{"compound": "Al2VO4", "space_group": "Imma", "system": "(101) facet", "method": "DFT (r2SCAN)", "E_vac − E_VBM [eV]": 4.4}
{"compound": "GeSeS", "space_group": "P21/c", "system": "(100) facet", "method": "r2SCAN+D4", "E_vac − E_VBM [eV]": 6.3}
{"compound": "In2Ti5O11", "space_group": "P21/m", "system": "(100) facet", "method": "r2SCAN+U+rVV10", "E_vac − E_VBM [eV]": 5.6}
{"compound": "InGaAs2", "space_group": "Pmn21", "system": "(100) facet", "method": "r2SCAN+rVV10", "E_vac − E_VBM [eV]": 5.2}
{"compound": "Cs2Cd3Te4", "space_group": "Ibam", "system": "(001) facet", "method": "DFT (r2SCAN)", "E_vac − E_VBM [eV]": 3.1}
{"compound": "CuP2O6", "space_group": "C2/c", "system": "(100) surface", "method": "r2SCAN+U+rVV10", "E_vac − E_VBM [eV]": 8.1}
{"compound": "Zn2AuAlTe4", "space_group": "I-42m", "system": "(102) surface", "method": "DFT (r2SCAN)", "E_vac − E_VBM [eV]": 5.3}
{"compound": "Li3Ag2AuGa6O12", "space_group": "P-31m", "system": "(2-1-12) facet", "method": "DFT (r2SCAN)", "E_vac − E_VBM [eV]": 5.3}